When Al3GaAs3Sb [Imm2] is calculated with GGA-PBEsol, the total-energy difference E − E(ordered R3m) is 2.334 meV atom⁻¹.